Calculated properties

RbYS2 (R-3m)
functional: r²SCAN+rVV10
heat of formation: -2.18 eV atom⁻¹

LiBeBO3 (P-1), evaluated at temperature T = 600 K
functional: r2SCAN
κph ∥ a: 11 W/(m·K)
lattice thermal conductivity κl in the b direction: 11 W/(m·K)
lattice thermal conductivity along the c axis: 5.3 W/(m·K)

BaAgSF (P4/nmm)
functional: r2SCAN
Ag RMS displacement per axis at 0 K: 0.052 Å
Ba RMS displacement per axis at 0 K: 0.038 Å
S RMS displacement per axis at 0 K: 0.056 Å
F RMS displacement per axis at 0 K: 0.065 Å

Ca6Sn2ON (Fm-3m)
functional: r2SCAN
energy below which phonons contribute half of the electrical resistivity at 77 K: 12 meV

Ag2MgSnSe4 (I-42m)
functional: r²SCAN + SOC
remark: The undoped crystal's own electrons and holes change the coefficient by 10 μV/K or more up to 10¹⁸ per cm³ at 600 K and up to 10¹⁹ at 900 K, and the second set's often at heavier doping and lower temperature too. Those values, of which some even have their sign reversed, hang on the gap, and on giving electrons and holes the same relaxation time. r2SCAN usually makes a gap too narrow. HSE06 gives these bands a gap of 0.97 eV
thermoelectric power of the undoped crystal parallel to the a axis at 300 K: -558 uV/K
thermoelectric power of the undoped crystal parallel to the a axis at 600 K: -266 uV/K
thermoelectric power of the undoped crystal parallel to the a axis at 900 K: -165 uV/K
Seebeck coefficient along c at zero doping and T = 300 K: -540 uV/K
Seebeck coefficient along c at zero doping and T = 600 K: -274 uV/K
Seebeck coefficient along c at zero doping and T = 900 K: -194 uV/K

Hf3GaC (Cmcm)
functional: r2SCAN
percent expansion of the a axis for 1% volume expansion: 0.29
axial strain εb (%) at a volume strain of 1%: 0.43
relative change in cell parameter c (%) for a relative volume change of 1%: 0.29

Mg2Cd2TeSe3 (C2)
functional: r²SCAN+rVV10 and r²SCAN
remark: signs depend on the cell's orientation
e34 coefficient: -0.18 C/m²
e36 coefficient: -0.12 C/m²

Sr3ScP3 (Pnma)
functional: r²SCAN+rVV10
Sr RMS displacement per axis at 298 K: 0.103 Å
Sc RMS displacement per axis at 298 K: 0.090 Å
P RMS displacement per axis at 298 K: 0.099 Å

BaGe7P12 (R-3), evaluated at temperature T = 300 K
functional: r2SCAN
frequency below which phonons contribute 50% of κL: 59 cm-1
frequency below which phonons contribute 90% of κL: 140 cm-1

CoMnSc2O6 (P21/c), at 600 K
functional: r²SCAN+U
cubic anharmonicity of the forces at classical thermal amplitudes as a percentage of the harmonic term: 20
four-phonon percentage of the total scattering rate of heat-carrying phonons: 20
percentage of κ_lat carried by phonon coherences: 41

HZO (I41md)
functional: r2SCAN
max. thickness-shear k²: 0.0 %
maximum e31,f of a clamped film: 0.01 C/m²
energy-harvesting figure of merit FOM_max: 0 GPa

Cu4SiP8 (I41/a)
functional: HSE06 + SOC
Seebeck coefficient α at 900 K without doping: -215 uV/K